Computed values

compound	space group	theory	remark	result
Al1 As1 Ga3 Sb3	No. 38	DFT-r2SCAN	-	mean interatomic distance between arsenic and its 4 nearest neighbouring atoms 2.536 Å
As1 Cs2 P1 S6	No. 44	DFT-HSE06	-	mean interatomic distance between arsenic and its 4 nearest neighbouring atoms 2.172 Å
As1 Fe4 P3 Se4	No. 1	DFT-HSE06	-	mean interatomic distance between arsenic and its 4 nearest neighbouring atoms 2.361 Å
As2 P10 Ru4 Y1	No. 1	DFT-r2SCAN	-	mean interatomic distance between arsenic and its 4 nearest neighbouring atoms 2.410 Å
CdSiAsP	I212121	DFT-r2SCAN	-	mean interatomic distance between arsenic and its 4 nearest neighbouring atoms 2.491 Å
As1 Au4 K2 P1 Se8	No. 16	DFT-r2SCAN	-	mean interatomic distance between arsenic and its 4 nearest neighbouring atoms 2.365 Å
Al4 As1 Ga1 P2 Sb2	No. 5	DFT-HSE06	-	mean interatomic distance between arsenic and its 4 nearest neighbouring atoms 2.468 Å; mean interatomic distance between antimony and its 4 nearest neighbouring atoms 2.612 Å
WMo3P6As2	Cm	DFT-r2SCAN	-	mean interatomic distance between arsenic and its 4 nearest neighbouring atoms 2.495 Å
Al6 As1 P5	No. 8	DFT-PBEsol	-	mean interatomic distance between arsenic and its 4 nearest neighbouring atoms 2.440 Å; mean interatomic distance between phosphorus and its 4 nearest neighbouring atoms 2.373 Å
As3 Ir2 La2 P1 Ru2	No. 5	DFT-r2SCAN	-	mean interatomic distance between arsenic and its 4 nearest neighbouring atoms 2.444 Å; mean interatomic distance between phosphorus and its 4 nearest neighbouring atoms 2.313 Å
As3 Be2 Ge2 P1	No. 5	DFT-r2SCAN	-	mean interatomic distance between arsenic and its 4 nearest neighbouring atoms 2.343 Å
CrAsS4	C2/m	r2SCAN+rVV10	-	mean interatomic distance between arsenic and its 4 nearest neighbouring atoms 2.188 Å
Al1 As1 Ba1 O8 P1	No. 156	DFT-r2SCAN	doubtful: two programs disagree under PBEsol	mean interatomic distance between arsenic and its 4 nearest neighbouring atoms 1.665 Å
In6GaAs3Sb4	Cm	DFT-r2SCAN	-	mean interatomic distance between arsenic and its 4 nearest neighbouring atoms 2.648 Å
As2 Ca1 O8 Zr1	No. 12	DFT-r2SCAN	-	mean interatomic distance between arsenic and its 4 nearest neighbouring atoms 1.696 Å
As1 Cd1 In2 P3 Sn1	No. 8	DFT-r2SCAN	-	mean interatomic distance between arsenic and its 4 nearest neighbouring atoms 2.630 Å; mean interatomic distance between phosphorus and its 4 nearest neighbouring atoms 2.558 Å